Computed values

At the r²SCAN+rVV10 level, Ag4As3Zr in P21/m shows a formation energy of -0.27 eV/atom.
According to r²SCAN+rVV10, Mn3P4RuTi in C2/m has a density of 5.66 g/cm³, an energy above competing phases of 108 meV/atom, a cohesive energy of 4.71 eV/atom and a states at Fermi level of 0.37 per eV per atom.